DFT results

Formula	Functional	Remark	Thermodynamic threshold (T = 0 K) [eV]
the gas-phase dissociative ionization e⁻ + SiMe3(OH) → SiMe3⁺ + OH + 2 e⁻	PBE0-D3(BJ)//ωB97X-D3(BJ)	not checked against measurements	11.58